Calculated properties

1. rhombohedral VS2 (R-3m): TM (remark: not the ground state; doubtful) near-Fermi-level density of states (DOS, window half-width ≈ 0.2 eV) 0.787 states/eV per atom, average Fermi velocity 2.812 10⁵ m/s
2. trigonal V3WSi2C2 (P3m1), with the lattice vectors of V3WAl2C2: r2SCAN near-Fermi-level density of states (DOS, window half-width ≈ 0.2 eV) 0.798 states/eV per atom
3. Au4Ag3 (I4/mmm): PBEsol near-Fermi-level density of states (DOS, window half-width ≈ 0.2 eV) 0.308 states/eV per atom
4. Y2C electride, under biaxial strain of +1.6% in the (0001) plane: optB88-vdW near-Fermi-level density of states (DOS, window half-width ≈ 0.2 eV) 0.957 states/eV per atom, average Fermi velocity 2.009 10⁵ m/s, E(ε) − E(0) 6.456 meV atom⁻¹, average of the two in-plane principal stresses (tension taken as positive) 2.841 GPa
5. tetragonal WRh (P4/mmm): LAK near-Fermi-level density of states (DOS, window half-width ≈ 0.2 eV) 0.458 states/eV per atom, average Fermi velocity 7.440 10⁵ m/s
6. triclinic Ba2IrBiO6 (P-1): LDA near-Fermi-level density of states (DOS, window half-width ≈ 0.2 eV) 0.542 states/eV per atom, spin polarization ratio near the Fermi energy -43.09 %, largest atomic spin magnetic moment 0.970 μB
7. hcp Ir (P63/mmc): MS2 near-Fermi-level density of states (DOS, window half-width ≈ 0.2 eV) 1.173 states/eV per atom
8. tetragonal HfIn (P4/nmm): r2SCAN near-Fermi-level density of states (DOS, window half-width ≈ 0.2 eV) 0.640 states/eV per atom, average Fermi velocity 4.410 10⁵ m/s, directionally averaged bare plasma frequency 4.808 eV, intraband plasma energy for polarisation parallel to the basal plane 5.330 eV, ⟨ρλ⟩ (orientational average) 13.21 10⁻¹⁶ Ω m², ab-plane ρ × λ 10.68 10⁻¹⁶ Ω m²